Relaxed structures from a DFT study of these cases:
- the reaction La* + Cl* + H2O(g) → La(OH)* + HCl(g) at a top La atom (originally bonded to 8 Cl) on LaCl3(10-10)
- the reaction La(OH)* + 2 Cl* → La vacancy + LaCl2(OH)(g) at a top La atom (originally bonded to 8 Cl) on LaCl3(10-10)
- the reaction La* + 3 Cl* → La vacancy + LaCl3(g) at a top La atom (originally bonded to 8 Cl) on LaCl3(10-10)
- the reaction La* + 3 Cl* + H2O(g) → La vacancy + LaCl2(OH)(g) + HCl(g) at a top La atom (originally bonded to 8 Cl) on LaCl3(10-10)
- the etch reaction LaCl3(s) + H2O(g) → LaCl2(OH)(g) + HCl(g) of bulk LaCl3 (P63/m)
- a top La atom (originally bonded to 8 Cl) carrying 1 OH (the surface has 1 Cl fewer) on LaCl3(10-10)

They can include metastable forms and reference structures, such as a clean host or a free molecule. Learned potentials proposed many of the starting structures, and made any amorphous part.

A slab (71 Cl, 1 H, 24 La and 1 O atoms), relaxed in r2SCAN+rVV10 with the first 24 atoms held:
97
Lattice="14.9225 0 0 7.4612 13.1115 0 0 0 32.5" pbc="T T F"
Cl 4.605 1.092 6.001
Cl 12.065 1.092 6
Cl 4.604 5.463 6
Cl 12.065 5.463 6
Cl 12.065 9.834 6
Cl 19.526 9.833 6.001
Cl 1.692 1.092 7.381
Cl 9.152 1.092 7.381
Cl 9.153 5.463 7.381
Cl 16.614 5.463 7.381
Cl 9.153 9.833 7.381
Cl 16.614 9.833 7.381
La 3.735 3.277 7.649
La 11.196 3.277 7.649
La 11.196 7.648 7.649
La 18.657 7.647 7.649
La 11.196 12.018 7.649
La 18.657 12.018 7.649
Cl 6.613 3.278 7.957
Cl 14.074 3.277 7.956
Cl 6.613 7.648 7.957
Cl 14.074 7.648 7.956
Cl 14.074 12.018 7.957
Cl 21.535 12.018 7.956
Cl 4.496 1.092 9.484
Cl 11.96 1.092 9.487
Cl 4.498 5.457 9.487
Cl 11.961 5.465 9.485
Cl 11.959 9.838 9.487
Cl 19.422 9.831 9.485
La 7.429 1.092 9.754
La 14.889 1.092 9.774
La 7.427 5.46 9.773
La 14.888 5.463 9.771
La 7.427 9.833 9.771
La 14.889 9.836 9.772
Cl 1.932 3.275 9.973
Cl 9.402 3.286 9.957
Cl 16.855 7.644 9.971
Cl 9.394 7.652 9.971
Cl 9.393 12.021 9.973
Cl 16.864 12.009 9.957
Cl 6.313 3.264 11.391
Cl 13.749 3.281 11.391
Cl 6.274 7.645 11.39
Cl 13.735 7.651 11.39
Cl 13.775 12.032 11.391
Cl 21.211 12.015 11.391
Cl 8.706 1.092 12.399
Cl 1.166 1.092 12.493
Cl 8.616 5.468 12.46
Cl 16.089 5.455 12.48
Cl 8.627 9.84 12.48
Cl 16.077 9.828 12.461
Cl 5.524 1.092 13.835
Cl 12.976 1.093 13.856
Cl 5.548 5.404 13.927
Cl 12.994 5.477 13.886
Cl 20.456 9.819 13.887
Cl 13.009 9.891 13.926
La 7.563 3.178 14.101
La 14.936 3.277 14.108
La 7.492 7.634 14.073
La 14.952 7.663 14.073
La 7.474 12.021 14.107
La 15.023 12.117 14.101
Cl 10.451 3.349 14.229
Cl 17.912 11.947 14.23
Cl 2.969 3.277 14.387
Cl 17.894 7.638 14.359
Cl 10.432 7.658 14.359
Cl 10.43 12.019 14.387
O 8.451 1.093 15.389
Cl 0.835 1.093 15.928
Cl 8.308 5.466 15.875
Cl 15.776 5.454 15.909
Cl 8.315 9.842 15.909
Cl 15.769 9.83 15.874
La 10.951 1.092 15.99
La 3.745 1.092 16.183
H 7.987 1.094 16.24
La 3.744 5.468 16.198
La 11.167 5.462 16.173
La 11.204 9.829 16.198
La 18.628 9.835 16.175
Cl 5.903 3.115 16.505
Cl 13.119 3.261 16.461
Cl 5.767 7.65 16.473
Cl 13.228 7.645 16.471
Cl 20.581 12.037 16.461
Cl 13.362 12.179 16.504
Cl 10.072 3.19 17.677
Cl 17.534 12.104 17.678
Cl 10.314 7.646 17.837
Cl 17.775 7.653 17.838
Cl 2.944 3.293 17.857
Cl 10.404 12.003 17.857

A slab (71 Cl, 1 H, 24 La and 1 O atoms), relaxed in r2SCAN+rVV10 with the first 24 atoms held:
97
Lattice="14.9225 0 0 7.4612 13.1115 0 0 0 32.5" pbc="T T F"
Cl 4.605 1.092 6.001
Cl 12.065 1.092 6
Cl 4.604 5.463 6
Cl 12.065 5.463 6
Cl 12.065 9.834 6
Cl 19.526 9.833 6.001
Cl 1.692 1.092 7.381
Cl 9.152 1.092 7.381
Cl 9.153 5.463 7.381
Cl 16.614 5.463 7.381
Cl 9.153 9.833 7.381
Cl 16.614 9.833 7.381
La 3.735 3.277 7.649
La 11.196 3.277 7.649
La 11.196 7.648 7.649
La 18.657 7.647 7.649
La 11.196 12.018 7.649
La 18.657 12.018 7.649
Cl 6.613 3.278 7.957
Cl 14.074 3.277 7.956
Cl 6.613 7.648 7.957
Cl 14.074 7.648 7.956
Cl 14.074 12.018 7.957
Cl 21.535 12.018 7.956
Cl 4.494 1.092 9.487
Cl 11.952 1.092 9.469
Cl 4.5 5.459 9.486
Cl 11.965 5.457 9.497
Cl 11.961 9.837 9.486
Cl 19.426 9.839 9.497
La 7.429 1.092 9.756
La 14.892 1.092 9.76
La 7.434 5.465 9.769
La 14.884 5.455 9.783
La 7.423 9.841 9.783
La 14.895 9.831 9.769
Cl 1.92 3.274 9.967
Cl 9.404 3.281 9.953
Cl 16.858 7.633 9.964
Cl 9.397 7.662 9.964
Cl 9.381 12.022 9.967
Cl 16.866 12.015 9.953
Cl 13.69 3.18 11.443
Cl 6.315 3.277 11.379
Cl 6.305 7.649 11.388
Cl 13.766 7.646 11.388
Cl 13.776 12.019 11.379
Cl 21.152 12.115 11.443
Cl 8.695 1.092 12.408
Cl 8.689 5.466 12.441
Cl 16.151 9.83 12.44
Cl 1.208 1.093 12.46
Cl 16.087 5.403 12.453
Cl 8.625 9.892 12.453
H 12.862 1.09 13.356
Cl 5.609 1.092 13.864
Cl 5.603 5.448 13.872
Cl 13.049 5.459 13.884
Cl 13.064 9.847 13.873
Cl 20.511 9.838 13.884
La 14.932 3.173 14.121
La 7.586 3.264 14.057
La 15.025 7.63 14.071
La 7.563 7.665 14.072
La 15.047 12.032 14.057
La 7.471 12.124 14.122
O 13.335 1.09 14.203
Cl 10.596 3.239 14.241
Cl 18.058 12.056 14.242
Cl 17.949 7.632 14.325
Cl 10.488 7.664 14.325
Cl 2.996 3.247 14.362
Cl 10.457 12.049 14.362
Cl 8.464 1.092 15.808
Cl 8.404 5.439 15.848
Cl 15.866 9.856 15.847
Cl 15.838 5.447 15.869
Cl 8.376 9.849 15.87
Cl 0.921 1.093 15.97
La 11.426 1.091 16.035
La 3.814 1.092 16.192
La 3.788 5.445 16.168
La 11.262 5.464 16.173
La 18.724 9.83 16.173
La 11.248 9.851 16.168
Cl 5.861 3.262 16.444
Cl 13.322 12.033 16.442
Cl 13.337 3.304 16.518
Cl 5.844 7.634 16.452
Cl 13.304 7.662 16.451
Cl 20.799 11.991 16.52
Cl 10.397 3.236 17.722
Cl 17.855 12.058 17.721
Cl 2.959 3.284 17.849
Cl 10.379 7.642 17.806
Cl 17.842 7.651 17.805
Cl 10.42 12.012 17.849

A slab (71 Cl, 1 H, 24 La and 1 O atoms), relaxed in r2SCAN+rVV10 with the first 24 atoms held:
97
Lattice="14.9225 0 0 7.4612 13.1115 0 0 0 32.5" pbc="T T F"
Cl 4.605 1.092 6.001
Cl 12.065 1.092 6
Cl 4.604 5.463 6
Cl 12.065 5.463 6
Cl 12.065 9.834 6
Cl 19.526 9.833 6.001
Cl 1.692 1.092 7.381
Cl 9.152 1.092 7.381
Cl 9.153 5.463 7.381
Cl 16.614 5.463 7.381
Cl 9.153 9.833 7.381
Cl 16.614 9.833 7.381
La 3.735 3.277 7.649
La 11.196 3.277 7.649
La 11.196 7.648 7.649
La 18.657 7.647 7.649
La 11.196 12.018 7.649
La 18.657 12.018 7.649
Cl 6.613 3.278 7.957
Cl 14.074 3.277 7.956
Cl 6.613 7.648 7.957
Cl 14.074 7.648 7.956
Cl 14.074 12.018 7.957
Cl 21.535 12.018 7.956
Cl 4.503 1.086 9.485
Cl 11.953 1.093 9.477
Cl 4.495 5.456 9.486
Cl 11.956 5.469 9.486
Cl 11.964 9.839 9.484
Cl 19.415 9.832 9.477
La 7.436 1.079 9.783
La 14.886 1.093 9.759
La 7.422 5.46 9.769
La 14.883 5.465 9.768
La 7.425 9.832 9.758
La 14.898 9.846 9.782
Cl 1.929 3.278 9.972
Cl 9.395 3.273 9.98
Cl 9.39 7.648 9.972
Cl 16.856 7.652 9.98
Cl 9.395 12.018 9.972
Cl 16.875 12.018 9.97
Cl 21.198 12.018 11.343
Cl 6.29 3.246 11.383
Cl 13.712 3.27 11.368
Cl 6.251 7.655 11.369
Cl 13.751 7.68 11.382
Cl 13.796 12.018 11.408
Cl 8.693 1.045 12.524
Cl 1.111 1.092 12.467
Cl 8.577 5.474 12.468
Cl 16.039 5.451 12.468
Cl 8.572 9.832 12.467
Cl 16.154 9.88 12.524
Cl 12.831 0.988 13.807
Cl 20.293 9.937 13.807
Cl 5.523 1.065 13.888
Cl 5.457 5.461 13.857
Cl 12.918 5.464 13.856
Cl 12.985 9.86 13.888
H 18.083 12.02 13.91
La 7.431 3.282 14.09
La 14.871 3.266 14.071
La 14.893 7.643 14.089
La 7.41 7.659 14.071
La 7.438 12.018 14.072
La 15.053 12.018 14.187
Cl 10.342 3.281 14.344
Cl 17.804 7.644 14.344
Cl 10.374 12.018 14.341
Cl 2.892 3.271 14.352
Cl 10.353 7.654 14.352
O 17.635 12.019 14.77
Cl 0.767 1.081 15.868
Cl 15.692 5.446 15.885
Cl 8.231 5.479 15.886
Cl 8.228 9.844 15.868
Cl 8.201 1.132 15.96
Cl 15.663 9.794 15.96
La 11.039 0.981 16.114
La 18.501 9.943 16.115
La 3.67 1.093 16.176
La 11.114 5.436 16.19
La 3.653 5.489 16.191
La 11.131 9.831 16.176
Cl 13.137 3.216 16.394
Cl 5.676 7.71 16.395
Cl 5.694 3.302 16.458
Cl 13.155 7.624 16.457
Cl 13.175 12.018 16.486
Cl 20.597 12.018 16.456
Cl 10.26 3.244 17.803
Cl 2.783 3.272 17.82
Cl 10.245 7.654 17.82
Cl 17.721 7.68 17.804
Cl 10.238 12.018 17.81
Cl 17.672 12.017 17.887

A slab (71 Cl, 1 H, 24 La and 1 O atoms), relaxed in r2SCAN+rVV10 with the first 24 atoms held:
97
Lattice="14.9225 0 0 7.4612 13.1115 0 0 0 32.5" pbc="T T F"
Cl 4.605 1.092 6.001
Cl 12.065 1.092 6
Cl 4.604 5.463 6
Cl 12.065 5.463 6
Cl 12.065 9.834 6
Cl 19.526 9.833 6.001
Cl 1.692 1.092 7.381
Cl 9.152 1.092 7.381
Cl 9.153 5.463 7.381
Cl 16.614 5.463 7.381
Cl 9.153 9.833 7.381
Cl 16.614 9.833 7.381
La 3.735 3.277 7.649
La 11.196 3.277 7.649
La 11.196 7.648 7.649
La 18.657 7.647 7.649
La 11.196 12.018 7.649
La 18.657 12.018 7.649
Cl 6.613 3.278 7.957
Cl 14.074 3.277 7.956
Cl 6.613 7.648 7.957
Cl 14.074 7.648 7.956
Cl 14.074 12.018 7.957
Cl 21.535 12.018 7.956
Cl 4.497 1.092 9.484
Cl 11.958 1.086 9.483
Cl 4.497 5.463 9.484
Cl 11.958 5.468 9.483
Cl 11.958 9.838 9.482
Cl 19.419 9.828 9.482
La 7.426 1.093 9.77
La 14.889 1.091 9.773
La 7.426 5.462 9.77
La 14.89 5.464 9.773
La 7.431 9.826 9.766
La 14.892 9.841 9.766
Cl 1.931 3.277 9.974
Cl 9.396 3.277 9.972
Cl 9.398 7.644 9.971
Cl 16.858 7.648 9.975
Cl 9.397 12.019 9.975
Cl 16.859 12.022 9.972
Cl 6.282 3.278 11.384
Cl 13.716 3.277 11.363
Cl 6.288 7.642 11.393
Cl 13.75 7.678 11.368
Cl 13.75 12.025 11.393
Cl 21.212 11.988 11.367
Cl 1.131 1.107 12.488
Cl 8.622 1.094 12.474
Cl 16.053 5.448 12.488
Cl 8.622 5.461 12.474
Cl 8.63 9.819 12.477
Cl 16.091 9.847 12.477
Cl 12.94 1.016 13.759
Cl 12.94 5.539 13.76
Cl 5.513 1.104 13.903
Cl 5.513 5.451 13.904
Cl 20.44 9.812 13.893
Cl 12.979 9.854 13.893
La 7.477 3.277 14.091
La 14.772 3.277 14.127
La 7.492 7.628 14.106
La 14.953 7.662 14.063
La 7.491 12.005 14.062
La 14.953 12.039 14.107
Cl 10.431 3.278 14.294
Cl 2.883 3.277 14.404
Cl 17.857 7.626 14.382
Cl 10.416 7.654 14.358
Cl 10.395 12.04 14.382
Cl 17.878 12.012 14.357
Cl 0.743 1.136 15.936
Cl 8.371 1.148 15.911
O 13.042 3.275 15.929
Cl 8.371 5.408 15.912
Cl 15.665 5.419 15.937
Cl 8.302 9.819 15.905
Cl 15.763 9.848 15.906
La 11.297 1.155 16.098
La 11.296 5.401 16.098
La 3.675 1.108 16.207
La 3.676 5.447 16.208
La 11.175 9.818 16.208
La 18.636 9.849 16.207
Cl 13.249 7.642 16.44
Cl 20.71 12.025 16.44
Cl 5.731 3.277 16.486
Cl 5.75 7.62 16.482
Cl 13.212 12.046 16.481
H 13.5 3.276 16.781
Cl 10.368 7.592 17.807
Cl 17.744 7.646 17.843
Cl 10.283 12.021 17.843
Cl 17.83 12.077 17.807
Cl 2.817 3.277 17.887
Cl 10.713 3.278 17.91

A molecule (2 Cl, 1 H, 1 La and 1 O atoms), relaxed in r2SCAN+rVV10:
5
pbc="F F F"
La -0.358 -0.452 0.369
Cl -2.222 -1.155 -1.322
Cl 1.462 -2.221 0.986
O 0.367 1.491 0.102
H 0.751 2.336 -0.134
